Simulation summary

Task: estimate the EAM (force field) result for AgCu in No. 166.
Answer: elastic constant C44 32.10 GPa and Poisson's ratio (Hill average) 0.368

Q: What does vdW-DF3-opt2 give for Na2Li4W3O12 in No. 2?
A: The electron effective mass is 0.75 m_e.

Q: What does DFT (r2SCAN) give for the point defect Sb_Se in ordered Cd0.25Hg0.75Se0.25Te0.75 in No. 160 (sublattice concentration 1/4)?
A: The lattice constant a is 9.173 Å, the lattice constant c is 11.23 Å, the mean distance from the doped site to its 4 nearest neighbours is 2.736 Å and the change in volume per atom is 0.733 %.

Q: What does DFT (LDA) give for Bi3Se4 in R-3m?
A: The density of states within about 0.2 eV of the Fermi level is 0.425 states/eV per atom.

Task: estimate the hybrid DFT (HSE06) result for the (010) surface of CoCuInBi in Pmc21 (11.0 Å film).
Answer: calculated band gap 0.00 eV

Q: What does PET-OMat-S+D3(BJ) (machine-learned potential) give for ordered In0.25Ga0.75Te0.75S0.25 in No. 8?
A: The volume is 28.9 Å³/atom.

Task: estimate the MACE-MPA-0 (machine-learned potential) result for a neutral Mo-on-Pd antisite in Hf3Mo2Pd in Cmmm (24-atom cell, from the pure elements).
Answer: formation energy 1.70 eV

Task: estimate the DFT-PBEsol result for the (0001) surface plane of TaGe2 in No. 180 (t_film = 9.0 Å).
Answer: density of states within about 0.2 eV of the Fermi level 0.848 states/eV per atom